DFT results

Boltzmann equation in the hybrid HSE06, with S's mass set to 79 run on Be2SeS (P-4m2), temperature: 300, mass of: S, mass: 79.0 finished: ⟨κl⟩ (300 K, BTE, HSE06, one element assigned a different mass) = 117.54 W/(m·K), largest principal value of the HSE06 BTE lattice thermal conductivity tensor at 300 K after mass substitution on one element = 119.68 W/(m·K), lowest directional κL at 300 K from the HSE06 phonon Boltzmann transport equation with one element's mass modified = 113.25 W/(m·K), phonon thermal conductivity anisotropy (highest/lowest direction) at 300 K from the Boltzmann equation in HSE06, with mass substitution on one element = 1.06, average isotopically pure lattice thermal conductivity at 300 K (BTE, HSE06, atomic mass of one element changed) = 228.55 W/(m·K), mean relative phonon linewidth at 300 K (BTE, HSE06, one element's mass changed) = 0.19 %
r²SCAN run on Pd2InO4 (No. 88) finished: net spin moment = 0.0 μ_B/atom